Simulation summary

Q: What does ωB97X-D3(BJ) give for gaseous SiF2Br2⁺ (doublet, cation of: dibromodifluorosilane)?
A: The zero-point vibrational energy is 0.239 eV, the smallest harmonic wavenumber is 139 cm-1 and the highest harmonic frequency is 1095 cm-1.

Task: estimate the RPBE//rev-vdW-DF2 result for cyclo[C(CH2CH3)CH2CH2CH2CH](ads) → cyclo[C(CH2CH3)CH2CH2CHCH](ads) + H(ads) on the mixed Ru/Si-terminated (110) surface of CsCl-structured RuSi (remark: not checked against measurements).
Answer: surface reaction energy ΔE, each adsorbate in its own cell 0.54 eV

Task: estimate the harmonic transition-state theory on RPBE//rev-vdW-DF2 result for surface decomposition of C2H4* to CH2CH* + H* on the Si termination of Mo3Si(110).
Answer: lg(k_fwd/s⁻¹) at 200 °C 5.4, lg(k_fwd/s⁻¹) at 300 °C 6.7, lg(k_fwd/s⁻¹) at 400 °C 7.5, log10 of the reverse rate constant in s⁻¹ at 300 °C, per site at unit coverages 8.8 and log10 of the probability of reaction per surface impingement from the gas at 300 °C -9.1

Task: estimate the rev-vdW-DF2 result for CH* dissociation to C* and H* on RuAl(100) terminated by Al (remark: not checked against measurements).
Answer: surface reaction energy ΔE, each adsorbate in its own cell 0.53 eV

Task: estimate the r²SCAN+rVV10 result for one He atom in amorphous SiBCN with 8% H (modelled as Si28B24N54C8H10) (at one cell's bottleneck, in a ring of 8 Si, 3 B and 11 N atoms, centred 1.95 Å from the nearest atom of the undisturbed glass, closest contact He to H 1.99 Å, at the transition state) (remark: the glass is a bond-switching model).
Answer: highest harmonic frequency of the guest (host atoms fixed) 450 cm-1 and 2nd highest harmonic frequency of the guest (host atoms fixed) 270 cm-1

Task: estimate the r²SCAN+rVV10 result for a surface O atom (bonded to 2 H and Hf; donating an H bond to Cl; 0.2 Å above the adsorbate-free surface's top heavy atom) beside intact adsorbed TiCl4 on hydroxylated monoclinic HfO2(-111) surface (2.3 terminal OH/nm², 2.3 bridging OH/nm²) (surface coverage 0.76 nm⁻²) (remark: a bond of the surface opens).
Answer: r(O-H) 0.97 Å, r(O-Hf) 2.27 Å and H···Cl distance as donor D in D–H···Cl 2.49 Å

Task: estimate the HSE06 on r²SCAN geometries result for an O atom (bonded to 1 In, 1 Ga and 1 Zn at 1.83 to 2.25 Å) in amorphous oxide with a metal composition of In:Ga:Zn = 3:1:1 (melt-quench model no. 3, without defects) (remark: such values missed their lab check; a learned potential made the glass).
Answer: ¹⁷O NMR quadrupolar coupling parameter C_Q 3.76 MHz

Q: What does r²SCAN+rVV10 give for the reaction Cl(g) → Cl(surface) on bare Pd(110) following chlorine adsorption, 7.0 × 10¹⁴ cm⁻² Cl added (surface unit cell of 0.86 nm²) (remark: this method missed its lab check; its electronic state is in doubt; r2SCAN+rVV10's magnetism here may be an artefact)?
A: The average reaction energy from zero to this coverage is -3.31 eV.

Task: estimate the r²SCAN+rVV10 result for a C atom (in C3H7O; bonded to H, O and 2 C) of reacted acetone (turned into C3H7O (with H from the slab, on Ru)) on H/Ru(0001) (1 ML, fcc hollow) (surface coverage 0.99 nm⁻²) (remark: other products may be lower).
Answer: r(C-H) 1.10 Å, r(C-O) 1.45 Å, C-C bond distance 1.51 Å and height z (z = 0 at the top heavy atom of the adsorbate-free surface) 3.0 Å

Task: estimate the RPBE//rev-vdW-DF2 result for CHCHCHCHCH* dissociation to CHCHCHCCH* + H* over the hexagonal MoSi2(10-11) surface with Si termination (remark: not checked against measurements).
Answer: surface reaction energy ΔE, each adsorbate in its own cell 0.08 eV

Q: What does r2SCAN give for nitrogen incorporated in place of oxygen in the amorphous InGaZnO4 network (charge +1, as N bonded to an O, with O bonded to Ga at 1.85 Å, Zn at 2.26 Å, and N bonded to In at 2.16 Å, Zn at 2.20 Å, In at 2.27 Å) (remark: a learned potential made the glass)?
A: The O–N bond length is 1.501 Å, the ω_max of the defect (harmonic, host fixed) is 804 cm-1, the Bader charge on that O atom is -0.89 e and the Bader charge on that N atom is -0.81 e.

Q: What does PBEsol give for TiO2 (anatase, 12 f.u.) with 1 of the Ti sites occupied by Pb and 1 of the O sites vacant (energetically most favorable arrangement found, stress-free cell (P1), referred to ideal anatase axes with a ≤ b, mechanically clamped single-domain response at 0 K) (remark: the same calculation in r2SCAN+rVV10 missed its lab check; the anatase cell is partly reconstructed)?
A: The b-axis relative permittivity between −1 and +1 MV/cm is 46.5, the field-induced polarization at 1 MV/cm along the b axis, for the stiffer field polarity is 3.92 μC cm⁻², the stored energy density at 1 MV/cm along the b axis for the stiffer field polarity is 1.93 J/cm³, the change in polarization on applying 1 MV/cm along the softer of the ±b directions is 4.13 μC cm⁻² and the dielectric energy density at 1 MV/cm applied in the more easily polarised sense of the b axis is 2.07 J/cm³.

Q: What does r²SCAN-D4//ωB97X-D3(BJ) give for the gas-phase ion-pair formation e⁻ + Al(allyl)3 → Al(allyl)2⁺ + allyl⁻ + e⁻ (remark: not checked against measurements)?
A: The thermodynamic threshold (T = 0 K) is 7.92 eV.

Q: What does PBE0-D3(BJ)//ωB97X-D3(BJ) give for gaseous SiHFClBr (name: bromochlorofluorosilane)?
A: The IP_vert is 11.22 eV and the adiabatic ionization potential is 10.81 eV.

Q: What does r2SCAN give for interstitial W (W_i) in monoclinic ZrO2?
A: The d_min(W–O), q = +6 is 1.88 Å, the d_min(W–O), q = +5 is 1.92 Å, the d_min(W–O), q = +4 is 1.87 Å, the d_min(W–O), q = +3 is 2.04 Å, the d_min(W–O), q = +2 is 2.07 Å and the d_min(W–O), q = +1 is 2.09 Å.

Task: estimate the r2SCAN result for a Ga atom (bonded to 4 O; 2.95 Å from the defect) at interstitial H (charge -1; as a hydroxyl; nearest metals Zn at 2.5 Å, Ga at 2.5 Å, In at 2.8 Å, Zn at 2.8 Å and In at 3.0 Å) in amorphous oxide with a metal composition of In:Ga:Zn = 2:2:1 (remark: such values missed their lab check; a learned potential made the glass; metals trap two of the electrons, and in HSE06 such forms are almost never as stable as charge +1).
Answer: ⁷¹Ga C_Q -10.5 MHz and quadrupolar asymmetry parameter ηQ 0.73